First-principles data

Co2ZnO3 in C2/m (no spin) was studied in DFT-r2SCAN (remark: doubtful: it includes the strain energy of another functional's geometry), where its relative energy (reference: run with ferromagnetic initial moments) equals 907.6 meV per Co atom.

Within WC, hexagonal CoPt in P6_3/mmc, #194 (without spin polarization) (remark: doubtful: it includes the strain energy of another functional's geometry) is found to have a relative energy (reference: run with ferromagnetic initial moments) of 362.3 meV per Co atom.

Within rSCAN, orthorhombic CdCoF4 in Cmmm, #65 (alternating spin-up and spin-down (110) planes) (remark: doubtful: it includes the strain energy of another functional's geometry) is found to have a relative energy (reference: run with ferromagnetic initial moments) of -2.83 meV per Co atom.

Within DFT-PBE, monoclinic CoF4Li in P2_1/c, #14 (without spin polarization) (remark: doubtful) is found to have a relative energy (reference: run with ferromagnetic initial moments) of -25.77 meV per Co atom.

hexagonal CoPdSi in P-62m, #189 (alternating spin-up and spin-down (0001) planes) was studied in DFT-r2SCAN (remark: doubtful: it includes the strain energy of another functional's geometry), where its relative energy (reference: run with ferromagnetic initial moments) equals 23.40 meV per Co atom.

Within PBE+U, alpha-CoO4S (without spin polarization) (remark: doubtful: it includes the strain energy of another functional's geometry) is found to have a relative energy (reference: run with ferromagnetic initial moments) of 2132 meV per Co atom.

rhombohedral AlCo in R-3m, #166 (without spin polarization) was studied in DFT-PBEsol (remark: doubtful: it includes the strain energy of another functional's geometry), where its relative energy (reference: run with ferromagnetic initial moments) equals 10.25 meV per Co atom.

cubic CCo3Li in Pm-3m, #221 (without spin polarization) was studied in RPBE (remark: doubtful: it includes the strain energy of another functional's geometry), where its relative energy (reference: run with ferromagnetic initial moments) equals 51.72 meV per Co atom.

Within DFT-r2SCAN, monoclinic Ag2CoO4Sn in C2/m, #12 (without spin polarization) (remark: doubtful: it includes the strain energy of another functional's geometry) is found to have a relative energy (reference: run with ferromagnetic initial moments) of 733.4 meV per Co atom.

tetragonal Co2SnZn in P4/mmm, #123 (without spin polarization) was studied in MS2 (remark: doubtful: it includes the strain energy of another functional's geometry), where its relative energy (reference: run with ferromagnetic initial moments) equals 94.52 meV per Co atom.

antiperovskite Co3NZn (without spin polarization) was studied in revPBE (remark: doubtful: it includes the strain energy of another functional's geometry), where its relative energy (reference: run with ferromagnetic initial moments) equals 59.17 meV per Co atom.

Within TPSS, spherocobaltite (CCoO3) (without spin polarization) (remark: doubtful: it includes the strain energy of another functional's geometry) is found to have a relative energy (reference: run with ferromagnetic initial moments) of 868.1 meV per Co atom.

Within DFT-PBE, cubic Co4N in Pm-3m, #221 (without spin polarization) (remark: doubtful: it includes the strain energy of another functional's geometry) is found to have a relative energy (reference: run with ferromagnetic initial moments) of 242.6 meV per Co atom.